formula	case	theory	remark	pre-recoil Bader charge Q$_B$ of the Si that receives the kick [e]	avg. Bader charge (bonded Si neighbors, pre-kick) [e]
dimerized Si(100) (2×1) precovered with one H per dimer atom and loaded with an additional 5.1 HF per nm²	recoil ejection of SiF3 from the surface, kick along the outward normal to the group SiF3 as a whole, which has 1 Si-Si bond to the surface and whose Si lies 1.48 Å below the highest atom, 1.18 nm² cell at 0 K	r2SCAN	Bader's method divides the host's own bonds unreliably	2.12	0.81